First-principles data

(01$\bar{1}$5)-oriented Zr$_{4}$Al$_{2}$S surface (R$\bar{3}$m)
functional: DFT (r2SCAN)
remark: on (01−15), with the saddle 0.20 eV below the gas
ΔE‡_diss from H$_{2}$(g) (r²SCAN): 0 eV

(100)-oriented Ag$_{2}$HgSnSe$_{2}$S$_{2}$ surface (C2)
functional: DFT (r2SCAN)
remark: on (100), next to Ag and S
ΔE‡_diss from H$_{2}$(g) (r²SCAN): 1.479 eV
energy of dissociatively adsorbed H$_{2}$ with adjacent fragments, using the r²SCAN functional: 1.35 eV
r2SCAN TS energy for H$_{2}$ dissociation relative to the gas-phase molecule and clean surface: 1.48 eV

(100)-oriented Zn$_{3}$BeTe$_{4}$ surface (P$\bar{4}$3m)
functional: DFT (r2SCAN)
remark: on (100), next to Te and Zn
ΔE‡_diss from H$_{2}$(g) (r²SCAN): 1.123 eV
energy of dissociatively adsorbed H$_{2}$ with adjacent fragments, using the r²SCAN functional: 0.80 eV
r2SCAN TS energy for H$_{2}$ dissociation relative to the gas-phase molecule and clean surface: 1.12 eV

(10$\bar{1}$0)-oriented Sc$_{5}$MgIn$_{3}$ surface (P6$_{3}$/mcm)
functional: DFT (r2SCAN)
remark: on the ScMgIn side of (10−10), with the saddle 0.07 eV below the gas
ΔE‡_diss from H$_{2}$(g) (r²SCAN): 0 eV

NbPd6Ag (Cmmm), (001) surface
functional: DFT (r2SCAN)
remark: on (001), next to Pd
ΔE‡_diss from H$_{2}$(g) (r²SCAN): 0.053 eV
r²SCAN barrier height ΔE‡ for dissociating adsorbed H$_{2}$: 0.18 eV
r2SCAN TS energy for H$_{2}$ dissociation relative to the gas-phase molecule and clean surface: 0.05 eV

Sr2ZnSn3 (P63/mmc), (0001) surface
functional: DFT (r2SCAN)
remark: on the first side of (0001), next to Sn and Sr
ΔE‡_diss from H$_{2}$(g) (r²SCAN): 0.156 eV
r2SCAN TS energy for H$_{2}$ dissociation relative to the gas-phase molecule and clean surface: 0.16 eV
energy of dissociatively adsorbed H$_{2}$ with adjacent fragments, using the r²SCAN functional: -0.22 eV

(110)-oriented ScInS$_{3}$ surface (I4$_{1}$/amd)
functional: DFT (r2SCAN)
remark: on (110), next to S and Sc
ΔE‡_diss from H$_{2}$(g) (r²SCAN): 1.37 eV
r²SCAN barrier height ΔE‡ for dissociating adsorbed H$_{2}$: 1.56 eV
r2SCAN TS energy for H$_{2}$ dissociation relative to the gas-phase molecule and clean surface: 1.37 eV
energy of dissociatively adsorbed H$_{2}$ with adjacent fragments, using the r²SCAN functional: 1.25 eV

Sc3CdC2 (P63/mmc), (0001) surface
functional: DFT (r2SCAN)
remark: on the Sc side of (0001), nearest to Sc
ΔE‡_diss from H$_{2}$(g) (r²SCAN): 0.183 eV
r2SCAN TS energy for H$_{2}$ dissociation relative to the gas-phase molecule and clean surface: 0.18 eV

ZnTe (F-43m), (110) surface
functional: DFT (r2SCAN)
remark: on (110), next to Te and Zn
ΔE‡_diss from H$_{2}$(g) (r²SCAN): 1.26 eV
energy of dissociatively adsorbed H$_{2}$ with adjacent fragments, using the r²SCAN functional: 1.14 eV
r2SCAN TS energy for H$_{2}$ dissociation relative to the gas-phase molecule and clean surface: 1.26 eV

Th2Si3 (Imm2), (001) surface
functional: DFT (r2SCAN)
remark: on the Th side of (001), with the saddle 0.07 eV below the gas
ΔE‡_diss from H$_{2}$(g) (r²SCAN): 0 eV

(101)-oriented NaTlBi surface (Pnma)
functional: DFT (r2SCAN)
remark: on (101), next to Bi
ΔE‡_diss from H$_{2}$(g) (r²SCAN): 1.25 eV
r2SCAN TS energy for H$_{2}$ dissociation relative to the gas-phase molecule and clean surface: 1.25 eV
energy of dissociatively adsorbed H$_{2}$ with adjacent fragments, using the r²SCAN functional: 1.08 eV

(100)-oriented Mn$_{4}$N$_{3}$ surface (I4/mmm)
functional: DFT (r2SCAN)
remark: on (100), next to Mn
ΔE‡_diss from H$_{2}$(g) (r²SCAN): 0.535 eV
energy of dissociatively adsorbed H$_{2}$ with adjacent fragments, using the r²SCAN functional: -0.04 eV
r2SCAN TS energy for H$_{2}$ dissociation relative to the gas-phase molecule and clean surface: 0.54 eV